| Formula | Space group | Theory | E_f [eV/atom] |
|---|---|---|---|
| Zr4Nb4Ni | Cmc2_1 | r2SCAN meta-GGA | -0.04 |